Calculated properties

We ran r2SCAN+rVV10 on Na2CeI6 in R-3 and found that its electric field gradient (EFG) V_zz at iodine nuclei is 9.95 ×10²¹ V/m², its η_Q(I) is 0.06, its absolute value of eQV_zz/h at the iodine nucleus is 165 MHz and its highest I NQR frequency is 49.6 MHz. When CuTe in #164 is calculated with r2SCAN+rVV10, the first-neighbor distance r(Cu–Te) is 2.57 Å. When Mg2TeSe in #160 is calculated with hybrid DFT (HSE06), the calculated lowest direct bandgap is 2.63 eV, the calculated electronic band gap E_g with SOC included is 2.34 eV and the calculated min. direct gap (incl. SOC) is 2.34 eV. We ran r2SCAN+rVV10 on InHg7S6Cl5 in #2 and found that its calculated min. direct gap (incl. SOC) is 1.90 eV. When La2Ni2I in P-6m2 is calculated with r2SCAN+rVV10, the N(E_F) with SOC is 0.87 per eV per atom. When Cr3VHf2 in #166 is calculated with DFT (r2SCAN), the μ_Hf is 0.08 μB and the μ_V is 0.70 μB. We ran DFT (r2SCAN) on Fe2LaAs2 in #139 (remark: metallic, and in good metals electrons carry most of the heat) and found that its ratio of bulk to shear moduli (K/G) is 2.29, its speed of longitudinal sound waves is 4.44 km/s, its transverse sound velocity is 2.33 km/s, its v_m is 2.61 km/s, its Debye characteristic temperature is 291 K and its theoretical minimum κ_L is 0.71 W/mK. We ran r2SCAN+rVV10 on Zn2TeSe in #122 and found that its average QTAIM charge of Zn is 0.71 e, its average QTAIM charge of Te is -0.60 e and its average QTAIM charge of Se is -0.82 e.